Calculated properties

At the rev-vdW-DF2 level, In2GaTe2S (space group P4mm) (at 4 GPa) shows a mean atomic volume of 26 Å³/atom.